amorphous InGaZnO<sub>4</sub>, H atom (neighbours Ga at 1.57 Å (which has 3 O); nearest O at 2.62 and 2.77 Å) at an O vacancy holding one H (charge +1; as H on metal; the missing O was bonded to 1 In, 1 Ga and 2 Zn; nearest metals Ga at 1.9 Å, In at 2.3 Å, Zn at 2.6 Å, Zn at 3.1 Å and In at 3.6 Å) by LAK on r2SCAN geometries (remark: such values missed their lab check, which had only other elements; a learned potential made the glass; includes a lasting rearrangement of the glass) -> quadrupole coupling C_Q of ²H 0.076 MHz, field-gradient asymmetry η 0.13
one W atom on a perfect, vacancy-free 1H-MoSe<sub>2</sub> ML sheet (freestanding), adsorption site, 81-atom periodic sheet by HSE06+rVV10 on r2SCAN+rVV10 geometries -> highest filled level relative to the vacuum (on the atom's side) -4.85 eV, lowest empty level relative to the vacuum (on the atom's side) -3.96 eV
an O vacancy with added S near the interface of amorphous Al2O3 on bixbyite In2O3(001), 0.1 Å into the amorphous Al2O3 from interface 1 by HISS (remark: one site in one model; shallow levels aren't counted) -> stable charge with the Fermi level at the VBM of bixbyite In2O3 2 e, stable charge with the Fermi level at the CBM of bixbyite In2O3 0.00 e
Mo [Im-3m], isolated [110] wire in vacuum, 1.04 nm in diameter,, 24-atom repeat unit, axial transport at 300 K by PBEsol on rescaled r2SCAN geometries (remark: not checked against measurements) -> ballistic conductance (Fermi level shifted by -0.2 eV) 8.68 G₀, ballistic conductance (Fermi level shifted by -0.1 eV) 9.57 G₀, ballistic conductance (Fermi level shifted by +0.1 eV) 7.67 G₀, ballistic conductance (Fermi level shifted by +0.2 eV) 7.34 G₀
amorphous Si<sub>3</sub>N<sub>4</sub> with surface densities of 4.3 NH<sub>2</sub> and 4.3 NH per nm², reaction N-H* + Hf(NMe2)4 → N-Hf(NMe2)3* + HNMe2 (Hf(NMe2)4 = tetrakis(dimethylamido)hafnium) at a full inhibitor layer of benzotriazole (bound by benzotriazole + NH2* → C6H4N3* + NH3; 3.4 per nm²), surface cell area 1.16 nm², p = 10 Pa by transition-state theory on rev-vdW-DF2//r2SCAN+rVV10 (remark: not checked against measurements; from a constrained structure, not a true saddle; its edge-sharing tetrahedra may be unusually reactive; one patch of a glass that a learned potential made; the final products' energy is unknown; the slab has a lower form; with estimated vibrations) -> log10 of the net rate per site in s⁻¹, ignoring competing reactions (150 °C) -51.1, log10 of the net rate per site in s⁻¹, ignoring competing reactions (250 °C) -42.6, log10 of the net rate per site in s⁻¹, ignoring competing reactions (350 °C) -36.8
amorphous In-Zn-O with In:Zn = 1:3, O atom (bonded to 4 Zn; 3.70 Å from the defect) at an O vacancy (charge +2; the missing O was bonded to 1 In and 3 Zn; nearest metals Zn at 1.7 Å, In at 2.0 Å, Zn at 2.6 Å, Zn at 3.1 Å and Zn at 3.2 Å) by HSE06 on r2SCAN geometries (remark: such values missed their lab check; a learned potential made the glass) -> quadrupole coupling C_Q of ¹⁷O 2.99 MHz
amorphous InGaZnO_x (In/Ga/Zn molar ratio 1/1/2), O atom (bonded to 1 In and 3 Zn at 1.92 to 2.34 Å), defect-free, melt-quenched sample 5 by HSE06 on r2SCAN geometries (remark: such values missed their lab check; a learned potential made the glass) -> quadrupole coupling C_Q of ¹⁷O 3.56 MHz
product complex of the gas-phase reaction Si(CH3)2(N(CH3)2)2 + Si(O)(OSiH3)3 → Si(CH2)(CH3)(N(CH3)2)2 + Si(OH)(OSiH3)3, doublet; second reactant: a molecular model of a non-bridging oxygen, which is an Si-O radical; surface modeled: silica by ωB97M-V//ωB97X-D3(BJ) (remark: not checked against measurements) -> enthalpy at 298 K relative to the separated reactants -135.7 kJ/mol
α-cristobalite SiO2(101) with 4.9 single silanols per nm², reaction O-Mo(NtBu)2(NMe2)* + H → O-Mo(NtBu)2* + HNMe2 (ligand's removal by a hydrogen atom; following O-H* + Mo(NtBu)2(NMe2)2 → O-Mo(NtBu)2(NMe2)* + HNMe2; the grafted Mo is bonded to one O of the surface), 1.63 nm² cell by r2SCAN+rVV10 (remark: not checked against measurements) -> transition-state energy (relative to the separated reactants) -0.68 eV, reverse barrier (from the adsorbed products) 1.44 eV, overall barrier (largest rise from any state to a later one, desorption included) 1.45 eV
amorphous Ga-Zn oxide (Ga:Zn = 1:5), O vacancy holding one H (charge 0; as H on metal; the missing O was bonded to 1 Ga and 3 Zn; nearest metals Ga at 1.7 Å, Zn at 2.0 Å, Zn at 2.0 Å, Zn at 2.2 Å and Zn at 3.1 Å) by r²SCAN (remark: not checked against measurements; a learned potential made the glass; this form is never the stable one in HSE06) -> standard deviation of the whole ESR pattern from In, Ga and H hyperfine splittings 62.3 mT, standard deviation of the whole ESR pattern from In, Ga and H hyperfine splittings (without the nucleus that adds most) 1.6 mT, participation ratio of the spin (as a share of a cell of about 150 atoms) 0.052
Sc,Nb co-doped antipolar orthorhombic Pbca Hf<sub>0.5</sub>Zr<sub>0.5</sub>O<sub>2</sub> with 12.5% Sc and 12.5% Nb on the cation sites, cell and ions relaxed to zero stress, single Hf<sub>12</sub>Zr<sub>12</sub>Sc<sub>4</sub>Nb<sub>4</sub>O<sub>64</sub> SQS cell by HSE06 on r2SCAN+rVV10 geometries (remark: not checked against measurements) -> calculated band gap (counting any defect levels) 4.53 eV
SiH<sub>4</sub> on O-precovered Ru(0001) (11.8 O/nm²), lateral cell area: 1.02 nm² by rev-vdW-DF2 (remark: it may split as it lands) -> longest Si-H bond length within the adsorbate 1.50 Å
polar dissociation of an isolated SiFCl<sub>2</sub>Br molecule to SiFClBr⁺ and Cl⁻ by electron impact by CCSD(T)//ωB97X-D3(BJ) (remark: not checked against measurements) -> thermochemical threshold energy at 0 K 9.23 eV
the gas-phase protolysis WO2Cl2 + HI → WO2ClI + HCl by PBE0-D3(BJ)//ωB97X-D3(BJ) (remark: the same calculation in ωB97M-V missed its lab check on transition metals' reaction enthalpies) -> reaction enthalpy at 298 K 1.9 kJ/mol
cubic Laves phase CuBe<sub>2</sub>, r2SCAN-relaxed structure by r2SCAN + Boltzmann transport with a constant mean free path (remark: not checked against measurements) -> transverse orbital magnetoresistance Δρ/ρ (averaged over three axes, with field times mean free path at 100 T nm) 1.3 %, transverse orbital magnetoresistance Δρ/ρ (averaged over three axes, with field times mean free path at 1000 T nm) 38 %, longitudinal orbital magnetoresistance Δρ/ρ (averaged over three axes, with field times mean free path at 100 T nm) 0.61 %, longitudinal orbital magnetoresistance Δρ/ρ (averaged over three axes, with field times mean free path at 1000 T nm) 9.9 %
4H-SiC [P63mc], As on Si's site next to interstitial C, 4H polytype, charge -1, on the Si site with 4 C at 1.89 to 1.90 Å, atom: Si with 5 C at 1.86 to 1.96 Å, 2.0 Å from the defect by PBEsol ΔSCF on r2SCAN geometries (remark: such values missed their lab check; the frozen core may make Si's shifts 10 to 20% too large) -> core-level Si 2p binding-energy shift (relative to the same site in the perfect crystal) -0.65 eV, core-level Si 2p binding-energy shift (relative to the mean over Si's sites in the perfect crystal) -0.63 eV